First-principles data

r²SCAN with HSE06 band edges run on ordered Hf₀.₅Zr₀.₅O₂ (P2₁), Sb_Hf, alloy with an ordered atomic arrangement (remark: the host's gap may be too narrow; this method missed its lab check) finished: transition level above valence band (+1/-1) = 3.19 eV, transition level below conduction band (+1/-1) = 2.51 eV